Simulation summary

formula	case	method	remark	result
threefold-coordinated Si atom bonded to two Si and one O, close to the SiO$_2$/Si(001) interface	1.2 Å into the Si from interface 1, total charge -1, reaction: Si-H → H in one of that atom's back bonds	HISS + transition-state theory with a kT/h prefactor	one path at one site in one model; a carrier stays in the bands, so the reacting atoms have another charge; the same calculation in HSE06 missed its lab check	log10(k$_f$/s⁻¹) with zero-point energy correction at 125 °C -15.1; log10(k$_f$/s⁻¹) with zero-point energy correction at 400 °C -3.4
Si_3≡C• defect near the interface of SiO$_2$ on the polar faces of 4H-SiC	0.8 Å into the 4H-SiC from interface 2, the C face, (000-1), of 4H-SiC against SiO2, total charge 0, reaction: C• + HF → C-F + H	HISS + transition-state theory with a kT/h prefactor	one path at one site in one model; not checked against measurements	log10(k$_f$/s⁻¹) with zero-point energy correction at 125 °C -23.7; log10(k$_f$/s⁻¹) with zero-point energy correction at 400 °C -8.5; log10 of the backward rate constant in s⁻¹, including ZPE correction, at 125 °C -1.1; log10 of the backward rate constant in s⁻¹, including ZPE correction, at 400 °C 4.8
a regular Si-O bond near the interface of SiO2 on Si0.75Ge0.25(001) strained to Si	0.6 Å into the Si0.75Ge0.25 from interface 1, total charge 0, reaction: Si-O + H2O → Si-OH + H-O	RPBE + transition-state theory with a kT/h prefactor	one path at one site in one model; not checked against measurements	log10(k$_f$/s⁻¹) with zero-point energy correction at 125 °C -4.7; log10(k$_f$/s⁻¹) with zero-point energy correction at 400 °C 2.7
near-interface Si dangling bond with three N back-bonds at Si$_3$N$_4$ on both polar faces of GaN	5.1 Å into the amorphous Si3N4 from interface 2, the N face, (000-1), of GaN against Si3N4, total charge 0, reaction: among the atoms of Si-H + NH3, a step that breaks Si-H, Si-H and N-H and forms Si-H, Si-H and H-N	r²SCAN+rVV10 + transition-state theory with a kT/h prefactor	one path at one site in one model; a more direct path may be much lower; not checked against measurements	log10(k$_f$/s⁻¹) with zero-point energy correction at 125 °C -9.6; log10(k$_f$/s⁻¹) with zero-point energy correction at 400 °C -0.2; log10 of the backward rate constant in s⁻¹, including ZPE correction, at 125 °C -9.6; log10 of the backward rate constant in s⁻¹, including ZPE correction, at 400 °C -0.2
an O vacancy near the interface of amorphous Al2O3 on bixbyite In2O3(001)	0.0 Å into the bixbyite In2O3 from interface 1, total charge +1, reaction: H in the O vacancy → the vacancy + H on a nearby anion	HSE06 + transition-state theory with a kT/h prefactor	one path at one site in one model; not checked against measurements	log10(k$_f$/s⁻¹) with zero-point energy correction at 125 °C -11.1; log10(k$_f$/s⁻¹) with zero-point energy correction at 400 °C -1.0
threefold-coordinated Ge atom bonded to two Ge and one O, close to the GeO$_2$/Ge(001) interface	0.9 Å into the Ge from interface 1, total charge +1, reaction: Ge-H + H on an anion → bare Ge + H2	HSE06 + transition-state theory with a kT/h prefactor	one path at one site in one model; the reactants have a lower arrangement; not checked against measurements	log10(k$_f$/s⁻¹) with zero-point energy correction at 125 °C 3.3; log10(k$_f$/s⁻¹) with zero-point energy correction at 400 °C 7.4
Si₂Ge-back-bonded Ge dangling bond near the interface of SiO$_2$ with strain-free Si$_{0.5}$Ge$_{0.5}$(001)	0.9 Å into the Si0.5Ge0.5 from interface 1, total charge 0, reaction: Ge• + H2 → Ge-H + H	HISS + transition-state theory with a kT/h prefactor	one path at one site in one model; the released atom ends up bonded, not free; the same calculation in HSE06 missed its lab check	log10(k$_f$/s⁻¹) with zero-point energy correction at 125 °C -2.6; log10(k$_f$/s⁻¹) with zero-point energy correction at 400 °C 4.0; log10 of the backward rate constant in s⁻¹, including ZPE correction, at 125 °C -0.6; log10 of the backward rate constant in s⁻¹, including ZPE correction, at 400 °C 5.1
oxygen vacancy (V_O) close to the interface between amorphous SiO$_2$ and amorphous InGaZnO$_4$ (model 2)	1.8 Å into the amorphous SiO2 from interface 2, total charge 0, reaction: the O vacancy + H2 → 2 H on its cations	RPBE + transition-state theory with a kT/h prefactor	one path at one site in one model; not checked against measurements	log10(k$_f$/s⁻¹) with zero-point energy correction at 125 °C -12.0; log10(k$_f$/s⁻¹) with zero-point energy correction at 400 °C -1.6; log10 of the backward rate constant in s⁻¹, including ZPE correction, at 125 °C -5.8; log10 of the backward rate constant in s⁻¹, including ZPE correction, at 400 °C 2.1
Si dangling bond (back-bonded to two Ge and one Si) near the HfO$_2$/SiO$_2$/Si$_{0.75}$Ge$_{0.25}$(001) interface with Si$_{0.75}$Ge$_{0.25}$ strained to Si	0.6 Å into the Si0.75Ge0.25 from interface 4, the lower (001) face of Si0.75Ge0.25 against SiO2, total charge 0, reaction: Si-H → H in one of that atom's back bonds	HSE06 + transition-state theory with a kT/h prefactor	one path at one site in one model; this method missed its lab check	log10(k$_f$/s⁻¹) with zero-point energy correction at 125 °C -6.1; log10(k$_f$/s⁻¹) with zero-point energy correction at 400 °C 1.9; log10 of the backward rate constant in s⁻¹, including ZPE correction, at 125 °C 10.4; log10 of the backward rate constant in s⁻¹, including ZPE correction, at 400 °C 11.7
threefold-coordinated Si atom bonded to two Si and one O, close to the HfSiO$_4$/Si(001) interface	0.6 Å into the Si from interface 2, the lower (001) face of Si against HfSiO4, total charge 0, reaction: Si• + H2 → Si-H + H	HISS + transition-state theory with a kT/h prefactor	one path at one site in one model; the released atom ends up bonded, not free; the same calculation in HSE06 missed its lab check	log10(k$_f$/s⁻¹) with zero-point energy correction at 125 °C 2.5; log10(k$_f$/s⁻¹) with zero-point energy correction at 400 °C 7.0; log10 of the backward rate constant in s⁻¹, including ZPE correction, at 125 °C -3.6; log10 of the backward rate constant in s⁻¹, including ZPE correction, at 400 °C 3.4
As dangling bond with one As, one Ga and one In back-bond near the Al$_2$O$_3$/As-terminated In$_{0.5}$Ga$_{0.5}$As(001) interface	1.4 Å into the In0.5Ga0.5As from interface 2, the lower As-terminated (001) face of In0.5Ga0.5As against Al2O3, total charge +1, reaction: As-H + H in a bond of the channel → bare As + H2	r²SCAN + transition-state theory with a kT/h prefactor	one path at one site in one model; the bonds that change differ from those named; more than one step, with one saddle converged; the reactants have a lower arrangement; not checked against measurements	log10(k$_f$/s⁻¹) with zero-point energy correction at 125 °C -5.9; log10(k$_f$/s⁻¹) with zero-point energy correction at 400 °C 2.0
regular indium-oxygen bond near the interface of amorphous HfO$_2$ on amorphous InGaZn$_4$O$_7$	0.7 Å into the amorphous InGaZn4O7 from interface 2, total charge 0, reaction: among the atoms of In-O + H2O, a step that breaks Zn-O, O-Hf, Hf-O, Hf-O and O-H and forms In-O, Zn-O, Hf-O and O-H	HSE06 + transition-state theory with a kT/h prefactor	one path at one site in one model; a more direct path may be much lower; not checked against measurements	log10(k$_f$/s⁻¹) with zero-point energy correction at 125 °C 6.4; log10(k$_f$/s⁻¹) with zero-point energy correction at 400 °C 9.3; log10 of the backward rate constant in s⁻¹, including ZPE correction, at 125 °C 7.7; log10 of the backward rate constant in s⁻¹, including ZPE correction, at 400 °C 10.1
normal O site near the interface of an amorphous HfO$_2$ film on amorphous In$_3$GaZn$_2$O$_8$	0.7 Å into the amorphous In3GaZn2O8 from interface 2, total charge +1, reaction: O-H → H on another O, sought towards the channel's middle	HISS + transition-state theory with a kT/h prefactor	one path at one site in one model; not checked against measurements	log10(k$_f$/s⁻¹) with zero-point energy correction at 125 °C 10.2; log10(k$_f$/s⁻¹) with zero-point energy correction at 400 °C 11.5
•Si≡C3 defect near the Al$_2$O$_3$/4H-SiC(0001) interface	0.8 Å into the 4H-SiC from interface 1, the Si face, (0001), of 4H-SiC against Al2O3, total charge 0, reaction: Si• + H2 → Si-H + H	r²SCAN + transition-state theory with a kT/h prefactor	one path at one site in one model; the same calculation in HSE06 missed its lab check	log10(k$_f$/s⁻¹) with zero-point energy correction at 125 °C 7.9; log10(k$_f$/s⁻¹) with zero-point energy correction at 400 °C 10.2
O vacancy near the amorphous Al$_2$O$_3$/amorphous InGaZn$_4$O$_7$ interface	1.4 Å into the amorphous InGaZn4O7 from interface 2, total charge +1, reaction: H in the O vacancy → the vacancy + H on a nearby anion	HISS + transition-state theory with a kT/h prefactor	one path at one site in one model; not checked against measurements	log10(k$_f$/s⁻¹) with zero-point energy correction at 125 °C -11.8; log10(k$_f$/s⁻¹) with zero-point energy correction at 400 °C -1.5
regular aluminum-oxygen bond near the interface of amorphous Al$_2$O$_3$ on amorphous InGa$_3$Zn$_2$O$_8$	1.9 Å into the amorphous Al2O3 from interface 1, total charge 0, reaction: Al-O + H2 → Al-H + H-O	r²SCAN + transition-state theory with a kT/h prefactor	one path at one site in one model; the bonds that change differ from those named; not checked against measurements	log10(k$_f$/s⁻¹) with zero-point energy correction at 125 °C 2.8; log10(k$_f$/s⁻¹) with zero-point energy correction at 400 °C 7.1